{"formula": "ZnIn₄P₄S", "sg": "R3m", "xc": "r2SCAN", "electron band mass [m0]": 0.10}
{"formula": "AuIrO₂", "sg": "P6₃/mmc", "xc": "PBEsol", "electron band mass [m0]": 0.62}
{"formula": "KCdP", "sg": "P6̄m2", "xc": "v2-sregTM", "electron band mass [m0]": 0.06}
{"formula": "TiSi₂C₃", "sg": "P3m1", "xc": "TASK", "remark": "doubtful", "electron band mass [m0]": 1.08}